Pb2SnS2Se (I4/mmm) / PET-OMat-S (machine-learned potential) / elastic constant C44: 11.83 GPa / Poisson's ratio (Hill): 0.294 / polycrystalline P-wave velocity: 3.409 km s⁻¹ / transverse sound velocity vt of the polycrystalline aggregate: 1.840 km s⁻¹ / θD from elastic constants: 203.0 K
TaTiC2 (R-3m) / PET-OMAD-S (machine-learned potential) / elastic constant C44: 193.4 GPa / Poisson's ratio (Hill): 0.241 / polycrystalline P-wave velocity: 6.896 km s⁻¹ / transverse sound velocity vt of the polycrystalline aggregate: 4.028 km s⁻¹ / θD from elastic constants: 608.9 K
AlB2-type TaB2 (P6/mmm) / DFT (PBEsol) / elastic constant C44: 233.9 GPa / Poisson's ratio (Hill): 0.223 / polycrystalline P-wave velocity: 7.009 km s⁻¹ / transverse sound velocity vt of the polycrystalline aggregate: 4.183 km s⁻¹ / θD from elastic constants: 661.3 K; vs experimental value: Debye temperature = 452 K (calorimetric, low temperature, acoustic modes only convention, low-temperature heat capacity)
hexagonal YSi2 / PET-OMat-S (machine-learned potential) / elastic constant C44: 41.02 GPa / Poisson's ratio (Hill): 0.428
SrAs (P-62m) / DFT (PBEsol) / elastic constant C44: 29.89 GPa / Poisson's ratio (Hill): 0.256 / polycrystalline P-wave velocity: 4.151 km s⁻¹ / transverse sound velocity vt of the polycrystalline aggregate: 2.378 km s⁻¹ / θD from elastic constants: 253.3 K
YScIn2N4 (I-4m2) / PET-OMat-S (machine-learned potential) / elastic constant C44: 109.8 GPa / Poisson's ratio (Hill): 0.258 / polycrystalline P-wave velocity: 6.550 km s⁻¹ / transverse sound velocity vt of the polycrystalline aggregate: 3.741 km s⁻¹ / θD from elastic constants: 524.0 K
rock salt MgS, at 15 GPa / DFT (PBEsol) / elastic constant C44: 62.15 GPa / Poisson's ratio (Hill): 0.258 / polycrystalline P-wave velocity: 8.817 km s⁻¹ / transverse sound velocity vt of the polycrystalline aggregate: 5.035 km s⁻¹ / θD from elastic constants: 674.6 K
LiRuAl2 (Fm-3m) / DFT (LDA) / elastic constant C44: 110.2 GPa / Poisson's ratio (Hill): 0.292 / polycrystalline P-wave velocity: 6.645 km s⁻¹ / transverse sound velocity vt of the polycrystalline aggregate: 3.601 km s⁻¹ / θD from elastic constants: 508.9 K